Calculated properties

When gaseous FeCpMe(CO)⁺ (quartet, cation of: carbonyl(cyclopentadienyl)(methyl)iron) is calculated with ωB97X-D3(BJ) (remark: a ground state's spin is unsure), the ZPE is 3.480 eV.

When gaseous SnMe3⁺ (singlet, cation of: trimethyltin) is calculated with ωB97X-D3(BJ), the ZPE is 2.946 eV.

We ran ωB97X-D3(BJ) on gaseous TaCl3I⁻ (triplet, anion of: trichloroiodotantalum) and found that its ZPE is 0.094 eV, its lowest vibrational frequency in the harmonic approximation is 32 1/cm and its highest harmonic frequency is 343 1/cm.

We ran ωB97X-D3(BJ) on gaseous acac (name: the neutral radical of the acetylacetonato ligand) and found that its ZPE is 2.982 eV.

When gaseous RuH2(PF3)2 (name: dihydridobis(trifluorophosphine)ruthenium) is calculated with ωB97X-D3(BJ), the ZPE is 1.018 eV.

When gaseous HfF4(NHMe2) (name: (dimethylamine)tetrafluorohafnium) is calculated with ωB97X-D3(BJ), the ZPE is 2.834 eV.

When gaseous TiOI⁺ (singlet, cation of: iodooxotitanium) is calculated with ωB97X-D3(BJ), the ZPE is 0.109 eV.

We ran ωB97X-D3(BJ) on gaseous Ru(NH2)2 (name: diamidoruthenium) (remark: a ground state's spin is unsure) and found that its ZPE is 1.396 eV, its lowest vibrational frequency in the harmonic approximation is 148 1/cm and its highest harmonic frequency is 3610 1/cm.

When gaseous InMe(iBu)⁺ (singlet, cation of: isobutyl(methyl)indium) is calculated with ωB97X-D3(BJ), the ZPE is 4.300 eV.

We ran ωB97X-D3(BJ) on gaseous AlMeI⁺ (singlet, cation of: iodo(methyl)aluminium) and found that its ZPE is 1.008 eV, its lowest vibrational frequency in the harmonic approximation is 123 1/cm and its highest harmonic frequency is 3159 1/cm.

When gaseous CFCl2Br (name: bromodichlorofluoromethane) is calculated with ωB97X-D3(BJ), the ZPE is 0.300 eV, the lowest vibrational frequency in the harmonic approximation is 207 1/cm and the highest harmonic frequency is 1116 1/cm.

When gaseous SbMe2(NCO)⁺ (doublet, cation of: (isocyanato)dimethylantimony) is calculated with ωB97X-D3(BJ), the ZPE is 2.357 eV.

When gaseous Zn(OSiH3) (name: (siloxo)zinc) is calculated with ωB97X-D3(BJ), the ZPE is 0.787 eV, the lowest vibrational frequency in the harmonic approximation is 42 1/cm and the highest harmonic frequency is 2232 1/cm.

When gaseous AlMeCl2⁻ (doublet, anion of: dichloro(methyl)aluminium) is calculated with ωB97X-D3(BJ), the ZPE is 1.031 eV, the lowest vibrational frequency in the harmonic approximation is 120 1/cm and the highest harmonic frequency is 3111 1/cm.

When gaseous CuHCl⁻ (singlet, anion of: chlorohydridocopper) is calculated with ωB97X-D3(BJ), the ZPE is 0.182 eV.

When gaseous Nb(NtBu)Br⁺ (doublet, cation of: bromo(tert-butylimido)niobium) is calculated with ωB97X-D3(BJ), the ZPE is 3.490 eV.